First-principles data

gas-phase complex formed between RhCl(CO)<sub>2</sub> and CH<sub>3</sub>C(O)OH before protolysis releases HCl and leaves Rh(CH<sub>3</sub>C(O)O)(CO)<sub>2</sub>, singlet spin state / ωB97M-V//ωB97X-D3(BJ) (remark: not checked against measurements) / relative enthalpy ΔH at 298 K (isolated reactants taken as zero): -141.3 kJ/mol
gaseous Co(vtms)(CO)(NO), name: carbonyl(nitrosyl)(vinyltrimethylsilane)cobalt / G0W0@ωB97X-D3(BJ)//ωB97X-D3(BJ) (remark: not checked against measurements; spin-contaminated) / binding energy of occupied level 7, counted from the highest, with levels of like energy grouped: 10.5 eV / binding energy of occupied level 8, counted from the highest, with levels of like energy grouped: 10.6 eV / binding energy of occupied level 9, counted from the highest, with levels of like energy grouped: 10.8 eV / binding energy of occupied level 10, counted from the highest, with levels of like energy grouped: 11.0 eV / binding energy of occupied level 11, counted from the highest, with levels of like energy grouped: 11.0 eV / binding energy of occupied level 12, counted from the highest, with levels of like energy grouped: 11.4 eV
an adatom of N on free-standing monolayer 1T-ZrS2 / r2SCAN+rVV10 (remark: the same atoms are lower as another defect; such values missed their lab check) / (0/+) charge transition level above the VBM: 0.45 eV / (0/+) charge transition level below the CBM: 1.09 eV / ε(+1/0) vs. vacuum: -6.35 eV / (-/0) charge transition level above the VBM: 1.21 eV / (-/0) charge transition level below the CBM: 0.33 eV / ε(0/-1) vs. vacuum: -5.59 eV
Ge_Ga with added H near the a-HfO<sub>2</sub>/a-InGaZnO<sub>4</sub> interface, 2.9 Å deep in a-InGaZnO<sub>4</sub>, measured from interface 1 / HISS (remark: one site in one model; not checked against measurements) / reaction energy of passivation with H<sub>2</sub> as the atomic reservoir, E<sub>F</sub> at midgap of amorphous InGaZnO<sub>4</sub> (negative if exothermic): -1.91 eV
adsorbate-free Ta(110), Al atom (in CH3Al; bonded to C, and to 4 Ta of the surface) of the adsorbed product of the step AlMe2* → AlMe* + Me* (earlier: AlMe3 monomer dissociates at its bond to Me), areal coverage of 0.81 per square nanometer / r2SCAN ΔSCF on r2SCAN+rVV10 geometries (remark: its lab check passed, but had no case like this; its calibration, in a metal, may not carry over; the product may have lower forms) / Al 2p3/2 binding energy (referenced to the Fermi level, calibrated to one measured line): 71.91 eV
Pd<sub>2</sub>Al<sub>3</sub> (P-3m1, #164), D5₁₃ structure, (11-20)[0001] shear, all other stress components relaxed / r²SCAN (remark: the indices depend on the axes' setting, which may be turned 180° about c from the usual one) / minimum eigenvalue of the acoustic tensor at 17.5% shear strain: 8.2 GPa
monoclinic HfO<sub>2</sub>, Nb<sub>Hf</sub>-Sc<sub>Hf</sub> complex, most stable geometry for each charge state / r²SCAN (remark: the supercell may bias an open shell's anisotropy; not checked against measurements) / lowest principal value of the elastic dipole tensor for q = -1, E<sub>F</sub> = E<sub>VBM</sub> (positive = expansive): -3.8 eV / intermediate principal double-force moment of the defect (elastic dipole, positive = expansive), charge -1, Fermi level at the top of the valence band: -1.3 eV / most positive principal value of the elastic dipole tensor for charge state -1, Fermi level pinned at the VBM (positive for an expansive defect): 2.7 eV
Ca+Ta co-substituted HfO<sub>2</sub> with the tetragonal P42/nmc structure (cation-site fractions: 6.25% Ca, 12.5% Ta), fully relaxed, single Hf<sub>26</sub>Ta<sub>4</sub>Ca<sub>2</sub>O<sub>64</sub> SQS / HSE06 (remark: the same calculation in r2SCAN+rVV10 missed its lab check; the tetragonal cell is distorted, and is tetragonal only on average) / direction-averaged clamped-strain static permittivity: 38.4 / minimum principal value of the static relative permittivity tensor at fixed strain: 17.8 / middle eigenvalue of the static dielectric tensor at fixed strain: 43.9 / maximum principal value of the clamped static dielectric tensor (constant strain): 53.4
ordered In<sub>0.5</sub>Al<sub>0.5</sub>P (P-4m2, #115), point defect N<sub>P</sub>, Δμ<sub>i</sub> = 0 for all elements, relative to the elemental phases / rev-vdW-DF2 with HSE06 band edges (remark: not checked against measurements) / defect formation energy at mid-gap: 0.34 eV / stable charge state q at midgap E<sub>F</sub>: 0.00 e
a-Ga-Zn-O (cation ratio Ga:Zn = 1:5), O atom (bonded to 4 Zn; 2.78 Å from the defect) at interstitial H (charge +1; as a hydroxyl; nearest metals Zn at 2.3 Å, Zn at 2.5 Å, Zn at 2.5 Å, Zn at 2.6 Å and Zn at 2.7 Å) / LAK on r2SCAN geometries (remark: such values missed their lab check; a learned potential made the glass) / ¹⁷O quadrupolar coupling constant C_Q: 2.46 MHz
1st intermediate of Si-Ge cleavage by aq. HF<sub>2</sub>⁻ (Si(OH)<sub>3</sub>-Ge(GeH<sub>3</sub>)<sub>3</sub>, cluster model for SiGe), 3 further explicit waters, etchant at 1 mol/L, associative path; at this point: adduct / B3LYP-D4/C-PCM / d(Si–Ge) for the bond to the leaving group: 2.409 Å / new Si–F bond length: 1.811 Å / angle between the newly bound group and the leaving group at the reaction center: 87 °
aqueous cleavage of the Sn-O bond of Sn(CH3)(OH)2-OSn(OH)2CH3 (a cluster model of a tin-oxo resist) by F⁻, pathway with the entering group first bound to the metal, at 1 M etchant with 3 more explicit waters / r2SCAN-D4/SMD//B3LYP-D4 (remark: this method missed its lab check; the metal has fewer neighbors than in many solids, so may react far more easily than its film; the metal may hold too few waters; ωB97M-V's barriers on metals are below measured ones; forms with a further bridge, which can be much lower, were left out) / free energy of activation ΔG<sub>act</sub> (25 °C, max. rise from reactants or any prior minimum): 30.1 kJ/mol / common logarithm of the transition-state theory (TST) rate per bond per second in 1 molar etchant at 25 °C: 7.5